Computed values

chromium tantalum niobium carbide CrTa2NbC4 (R3m, no. 160), Nb-site Sn (SnNb), 1 in 4 by DFT-r2SCAN → density of states within about 0.4 eV of the Fermi level 0.303 states/eV per atom, spin polarisation near the Fermi level 4.20 %, net spin moment of the cell 9.269 μB, largest spin moment on one atom 2.316 μB